DFT results

r2SCAN+rVV10 run on (001) face of silicon (2×1 structure, rest of the surface covered with H), band of the antisymmetric deformation of CH3 bonded to Ge (2 modes per cell) at the reacting site after the step SiH3CH3(g) → SiH3* + CH3* (at neighbouring atoms of two dimers in one row (bare Ge and bare Ge)), lateral cell size 2.4 nm² (remark: not checked against measurements; the product may have lower forms) finished: absolute IR intensity A per cell (E-field perpendicular to the surface) = 1.7 km/mol
r2SCAN+rVV10 run on α-cristobalite SiO2(101) slab bearing 4.9 single silanols (≡Si-OH) per square nanometer of surface, band of the O-H stretch of weakly hydrogen-bonded OH bonded to Hf and Si (one mode per cell) at the reacting site after the step O-HfCl3* + MeOH → O-HfCl2(OMe)* + HCl (earlier: HfCl4 binds at O-H and loses Cl as HCl), lateral cell size 1.6 nm² (remark: not checked against measurements; the product may have lower forms) finished: absolute IR intensity A per cell (E-field perpendicular to the surface) = 3.5 km/mol